Calculated properties

Task: estimate the LAK on r²SCAN geometries result for a Ga atom (bonded to 4 O; 3.51 Å from the defect) at interstitial H (charge -1; as H on metal; nearest metals Zn at 1.6 Å, Zn at 1.7 Å, Zn at 2.8 Å, Ga at 3.0 Å and Zn at 3.1 Å) in a-Ga-Zn-O (cation ratio Ga:Zn = 2:1) (remark: such values missed their lab check; a learned potential made the glass; usually not the lowest form at this charge).
Answer: quadrupole coupling C_Q of ⁷¹Ga 14.3 MHz